First-principles data

Compound & Space group & Case & experiment & Functional & Remark & Result \\
\hline
TaMn2S6 & C2/m & neutral H interstitial, 27-atom cell & - & r2SCAN+rVV10 & - & displacement d_max of the most displaced host atom 0.369 angstrom \\
BaSrBi4O12 & C2/m & - & - & GGA-PBEsol & - & mean atomic volume 17 Å3/atom \\
MgSnPAs & Cc & - & - & HSE & - & calculated direct gap E_g,dir 1.693 eV \\
Si & Ia-3 & Pb substituting for Si, 1 in 64 & undoped Si (BC8, Ia-3): band gap 0.03 eV (direct) & r2SCANh & doubtful & calculated largest eigenvalue gap in the neighborhood of the Fermi level 0.312 eV; calculated occupied-unoccupied gap 0.312 eV \\